{"compound": "gaseous IrOCl3", "system": "name: trichlorooxoiridium", "method": "binary-encounter-Bethe (BEB) theory on Hartree-Fock orbitals with an ωB97M-V threshold", "remark": "not checked against measurements; Hartree-Fock's electronic state may differ from DFT's", "total EI cross section (100 eV) [Å²]": 14.1, "total EI cross section (200 eV) [Å²]": 11.5, "total EI cross section (500 eV) [Å²]": 6.84, "total EI cross section (1000 eV) [Å²]": 4.18}